## CdZrTa2O8 in Cm
DFT-PBE results
CBM effective mass: 1.18 mₑ

## WMo3S8 in Pmm2, -1.2% biaxial strain in the (010) plane
PBE+D3(BJ) results
unit-cell parameter a: 3.111 angstrom
lattice constant b: 12.14 angstrom
length of lattice vector c: 5.390 angstrom
ρ: 5.942 g/cm3
mean nearest-neighbor separation: 2.392 angstrom
shortest W–neighbor distance in the first coordination shell: 2.392 angstrom

## hexagonal SnMoS4 in P-6m2, No. 187, under biaxial strain of -2% in the (0001) plane
B3LYP results
calculated band gap: 1.25 eV

## tetragonal Sc4AlN5 in I4/mmm, No. 139
DFT-PBE results
c44: 172.8 GPa
isotropic Poisson ratio (VRH): 0.193
longitudinal wave velocity of the polycrystalline aggregate: 9.870 km s⁻¹
aggregate shear-wave velocity VS: 6.090 km s⁻¹
θD from elastic constants: 899.9 K